Simulation summary

Crystal; Space group; System; Theory; Remark; Result
rhombohedral FeTiO3; R-3m; constrained to the TiRuO3 lattice; v2-sregTM; -; computed bandgap 0.00 eV
orthorhombic GaAl3Au2Zr2; Fmmm; -; PET-MAD-S 1.6 (machine-learned potential); -; "shear modulus (VRH average) 57.49 GPa; E_VRH 146.9 GPa; Voigt-Reuss-Hill Poisson ratio ν_VRH 0.278; longitudinal wave speed cL in a polycrystal 4.616 km s⁻¹; shear sound speed (polycrystalline) 2.562 km s⁻¹; θD from elastic constants 328.9 K"
orthorhombic WAs; Cmcm; (001) plane strained biaxially by +3%, remaining dimensions unchanged; PET-OMAD-S (machine-learned potential); -; "E_strained − E_unstrained 39.21 meV atom⁻¹; average of the two in-plane principal stresses (tension taken as positive) 12.23 GPa"
trigonal ReMoS3Se; P3m1; at p = 6 GPa; rev-vdW-DF2; -; computed bandgap 0.00 eV
monoclinic Al4CdSbAs3Se; Pm; -; mBEEF; -; direction-averaged hole mass mh (harmonic mean) 0.327 m_e
Mg2PtAl; P63/mmc; -; HSE06; -; "DOS within ~0.2 eV of EF 0.208 states/eV per atom; shear modulus (VRH average) 52.20 GPa; E_VRH 132.6 GPa; elastic stiffness constant C11 184.4 GPa; elastic stiffness constant C12 93.86 GPa; elastic stiffness constant C13 50.26 GPa"
tetragonal Ir5MnV4; P4/mmm; -; MACE-MPA-0 (machine-learned potential); without LO-TO splitting; highest Γ-point phonon frequency 274 1/cm
orthorhombic WSiO4; Pmmm; Pmm2 chemical order, 50% hetero-pairs; r2SCAN; -; DOS within ~0.4 eV of EF 0.303 states/eV per atom